Calculated properties

| formula | case | theory | remark | enthalpy at 298 K relative to the separated reactants [kJ/mol] |
|---|---|---|---|---|
| association complex formed by Sn(CH3)3Cl and Al(CH3)3 in the gas phase before they exchange ligands to yield Sn(CH3)4 and Al(CH3)2Cl | S = 0 | PBE0-D3(BJ)//ωB97X-D3(BJ) | not checked against measurements | -49.8 |